DFT results

ScYN2 [No. 123], neutral interstitial Sc, 32-atom supercell / PBEsol / max. displacement of host atoms: 0.559 Å
Ge2SbGaTe5 [P3m1] / r2SCAN+rVV10 / electronic DOS in a window of about ±0.4 eV centered on the Fermi energy: 0.292 states/eV per atom
CaHF (calcium fluoride hydride) [No. 216], (110)-oriented surface, 5.7 Å thick layer / PBE+D3(BJ) / γ_surf: 0.8 J m-2
SnMoS2Se2 [No. 156], Sb incorporated on the Sn sublattice, 1-in-4 replacement / PET-OMat-S (machine-learned potential) (remark: doubtful: it includes the strain energy of another functional's geometry) / substitution energy E_sub: 0.5 eV